Computed values

Crystal & Symmetry & Theory & Remark & Energy of mixing from SrMgSn and SrMgGa in the Pnma structure [meV/atom] \\
\hline
orthorhombic Sr$_2$Mg$_2$GaSn & #26 & LAK & doubtful: it includes the strain energy of another functional's geometry & 9.458 \\
monoclinic Sr$_4$Mg$_4$Ga$_3$Sn & #6 & DFT-HSE06 & doubtful: it includes the strain energy of another functional's geometry & 7.061 \\